Q: What does r²SCAN give for trigonal Pt2Ni3Ge2Si3 (space group P3m1, No. 156) (at 12 GPa)?
A: The calculated band gap is 0.00 eV.

Task: estimate the GGA-PBEsol result for tetragonal BVO4 (space group I-4, No. 82) (+0.8% uniaxial strain along [110]).
Answer: a-axis length 5.010 Å, lattice parameter c 7.253 Å, crystallographic density Dx 2.294 g/cm3, average nearest-neighbor distance 1.501 Å, min. O–1NN distance 1.460 Å and largest O–ligand distance in the first coordination shell 1.461 Å

Q: What does PBE+D3(BJ) give for monoclinic CaZnCl4 (space group P2/m, No. 10)?
A: The crystallographic density Dx is 2.813 g/cm3, the average nearest-neighbor distance is 2.521 Å, the a-axis length is 6.168 Å, the lattice parameter b is 3.814 Å, the lattice parameter c is 6.611 Å and the lattice parameter β (conventional cell) is 110.2 °.

Q: What does GGA-PBEsol give for tetragonal Fe6GaSn (space group P4/mmm, No. 123) (at 5 GPa)?
A: The mean atomic volume is 12.1 A^3/atom.